DFT results

sodium gallium iodide (Na3GaI4) in #139, neutral Ga-on-Na antisite defect (Ga_Na) (site 1 of 2), 32-atom simulation cell, with respect to the elemental phases
functional: DFT-HSE06
remark: doubtful: it includes the strain energy of another functional's geometry
E_form: 2.12 eV

Pb4SnS5 in R-3m, (11-20) surface, 8.3 Å film
functional: DFT-r2SCAN
EA: 3.22 eV

BaCu2Ge in C2/m
functional: DFT-r2SCAN
volume per atom: 22.0 Å³ per atom

potassium sodium phosphide (KNa2P), film, in (110) orientation,, ≈8-Å-thick layer, indices in the ordered crystal's lattice basis
functional: DFT-HSE06
EA: 2.63 eV

ordered Mg1.5Zn0.5IrSi in #156
functional: r2SCAN+SOC
average DOS within approximately ±0.4 eV of the Fermi level: 0.220 states/eV per atom

sodium gallium germanide (Na5GaGe2) in #11, substitutional Cd impurity at the Ga site (Cd_Ga), 1-in-4 replacement
functional: DFT-r2SCAN
substitutional energy: 0.84 eV

Mg3ZnSe4 in I-42m
functional: DFT-HSE06
formation energy: -1.27 eV/atom

Hf6C5O in C2/m
functional: DFT-HSE06
remark: doubtful: it includes the strain energy of another functional's geometry
formation energy: -1.39 eV/atom